First-principles data

We ran HSE06 on SbO$_{2}$F in #12 and found that its computed E$_{g}$^dir is 2.97 eV. We ran HSE06 on the calcium magnesium phosphide Ca$_{2}$MgP$_{2}$ in #14 and found that its computed E$_{g}$^dir is 2.20 eV. We ran HSE06 on the calcium hydride CaH$_{2}$ in #225 and found that its computed E$_{g}$^dir is 4.17 eV. We ran r²SCAN+U on the barium titanium technetium oxide Ba$_{3}$Ti$_{2}$Tc$_{2}$O$_{11}$ in #10 and found that its computed E$_{g}$^dir is 0.78 eV. We ran PBE0 on the strontium samarium zirconium fluoride Sr$_{3}$Sm$_{2}$Zr$_{4}$F$_{28}$ in #14 (remark: 4f levels left out) and found that its computed E$_{g}$^dir is 9.03 eV. When tetragonal BaO$_{2}$ in #139 is calculated with GGA-PBE, the computed E$_{g}$^dir is 2.31 eV. When ScCs$_{2}$SbTe$_{4}$ in #10 is calculated with HSE06, the computed E$_{g}$^dir is 1.73 eV. When Sr2FeSnO5 in Ima2, No. 46 is calculated with r²SCAN+U, the computed E$_{g}$^dir is 0.74 eV. We ran HSE06 on the sodium germanide NaGe in #15 and found that its computed E$_{g}$^dir is 1.32 eV. We ran r²SCAN on the rubidium sodium chromium sulfide Rb$_{2}$NaCrS$_{4}$ in #70 and found that its computed E$_{g}$^dir is 0.36 eV. We ran HSEsol on Pb$_{3}$S$_{2}$I$_{2}$ in #12 and found that its computed E$_{g}$^dir is 1.85 eV, its computed E$_{g}$ (with SOC) is 1.28 eV, its density is 6.52 g/cm³ and its energy relative to competing phases is 13 meV per atom. We ran GGA-PBE on Sn$_{2}$TeS$_{6}$ in #12 (no spin) and found that its computed E$_{g}$^dir is 1.51 eV. We ran HSE06 on the rubidium thallium lutetium fluoride Rb$_{2}$TlLuF$_{6}$ in #4 and found that its computed E$_{g}$^dir is 5.87 eV, its density is 5.35 g/cm³ and its energy relative to competing phases is 29 meV per atom. We ran HSE06 on the barium bismuth tantalum oxide BaBiTaO$_{6}$ in #188 and found that its computed E$_{g}$^dir is 2.95 eV. When melilite-type Be$_{2}$LiNa$_{2}$F$_{7}$ is calculated with HSE06, the computed E$_{g}$^dir is 9.56 eV, the density is 2.42 g/cm³ and the energy relative to competing phases is -1 meV per atom. We ran HSE06 on the potassium gold bromide K$_{2}$AuBr$_{4}$ in #10 and found that its computed E$_{g}$^dir is 0.79 eV. When Be2BO2(BO3) in Ima2 is calculated with HSE06, the computed E$_{g}$^dir is 7.14 eV. We ran r²SCAN on the cobalt manganese selenide CoMnSe$_{2}$ in #33 and found that its computed E$_{g}$^dir is 0.76 eV. When Ba$_{3}$Si$_{2}$O$_{7}$ in #5 is calculated with HSE06, the computed E$_{g}$^dir is 6.15 eV and the density is 5.02 g/cm³. We ran GGA-PBE on CaBaSiO$_{4}$ in #156 and found that its computed E$_{g}$^dir is 4.38 eV. When the titanium vanadium fluoride TiVF$_{6}$ in #146 is calculated with r²SCAN+U, the computed E$_{g}$^dir is 0.74 eV. We ran r²SCAN+rVV10 on BiCaO$_{2}$Cl in #63 and found that its computed E$_{g}$^dir is 4.24 eV. We ran HSE06 on SiI$_{3}$ in #148 and found that its computed E$_{g}$^dir is 3.85 eV. When Na2CdS2 in Pnma is calculated with r²SCAN+rVV10, the computed E$_{g}$^dir is 1.87 eV. We ran LAK on the cesium barium magnesium phosphide Cs$_{4}$Ba$_{3}$Mg$_{10}$P$_{10}$ in #38 and found that its computed E$_{g}$^dir is 0.91 eV. We ran r²SCANh on otavite (CdCO$_{3}$) and found that its computed E$_{g}$^dir is 5.38 eV, its density is 5.01 g/cm³ and its energy relative to competing phases is -208 meV per atom. Experiment gives it a density of 4.96 g/cm³ (otavite, calcite type, specific gravity). We ran HSEsol on the cesium potassium sulfide CsKS in #129 and found that its computed E$_{g}$^dir is 3.33 eV, its density is 3.26 g/cm³ and its energy relative to competing phases is 17 meV per atom. When FeCu$_{4}$BiPbS$_{6}$ in #26 is calculated with r²SCAN, the computed E$_{g}$^dir is 0.67 eV. We ran HSE06 on the magnesium tin fluoride Mg$_{2}$SnF$_{6}$ in #5 and found that its computed E$_{g}$^dir is 5.55 eV and its density is 3.58 g/cm³. When the mercury cadmium selenide Hg$_{2}$CdSe$_{3}$ in #44 is calculated with HSE06, the computed E$_{g}$^dir is 0.36 eV. When CsLuS2 in P63/mmc is calculated with HSE06, the computed E$_{g}$^dir is 3.92 eV, the density is 5.52 g/cm³ and the energy relative to competing phases is -59 meV per atom. When rhombohedral GaLaO$_{3}$ in #167 is calculated with HSE06, the computed E$_{g}$^dir is 5.73 eV. Experiment gives GaLaO3 (orthorhombic perovskite, Pnma) a band gap of 4.4 eV.